Calculated properties

crystal & space group & case & theory & remark & result \\
\hline
zinc-blende SiC & - & Be incorporated on the Si sublattice, 3C polytype, charge 0, spin 1, about C2v symmetry, nucleus: Be with 2 C at 1.78 to 1.79 Å, part of the defect, 2.11 Å from the atom with the most spin & HSE06 hybrid DFT & - & isotropic ⁹Be HFCC a_iso 4.98 MHz; dipolar hyperfine coupling constant T of ⁹Be (A∥ = a_iso + 2T) 0.87 MHz; ⁹Be quadrupole coupling constant -1.63 MHz; η 0.37; atomic spin population (Voronoi partitioning) 0.137 electrons; atomic s spin population ρs (PAW sphere) -0.006 electrons \\
hexagonal GaN & - & Be-Fe pair (Be_Ga–Fe_Ga), charge 0, spin 3, about C1 symmetry, nucleus: Be with 3 N at 1.71 to 1.72 Å, part of the defect, 3.16 Å from the atom with the most spin & PBEsol on HSE06 geometries & a state with opposed spins is lower; not HSE06's ground state; not a gapped ground state in this method & isotropic ⁹Be HFCC a_iso -0.75 MHz; dipolar hyperfine coupling constant T of ⁹Be (A∥ = a_iso + 2T) -0.27 MHz; ⁹Be quadrupole coupling constant 1.95 MHz; atomic spin population (Voronoi partitioning) 0.024 electrons \\
β-Ga2O3 & C2/m & Be-H pair (Be_Ga–H_i), charge +1, spin 1/2, on the Ga site with 4 O at a mean 1.84 Å, about C1 symmetry, nucleus: Be with 4 O at 1.58 to 1.79 Å, part of the defect, 1.73 Å from the atom with the most spin & DD-PBE0 on HSE06 geometries & - & isotropic ⁹Be HFCC a_iso 2.83 MHz; dipolar hyperfine coupling constant T of ⁹Be (A∥ = a_iso + 2T) -1.22 MHz; ⁹Be quadrupole coupling constant -0.87 MHz; atomic spin population (Voronoi partitioning) -0.006 electrons \\
diamond cubic Si & Fd-3m & Be substitutional, charge -1, spin 1/2, about Cs symmetry, nucleus: Be with 4 Si at 2.20 to 2.33 Å, part of the defect, 2.33 Å from the atom with the most spin & r²SCAN on HSE06 geometries & probably depends on the cell's size & isotropic ⁹Be HFCC a_iso -1.76 MHz; dipolar hyperfine coupling constant T of ⁹Be (A∥ = a_iso + 2T) -1.38 MHz; ⁹Be quadrupole coupling constant 0.58 MHz; atomic spin population (Voronoi partitioning) 0.094 electrons \\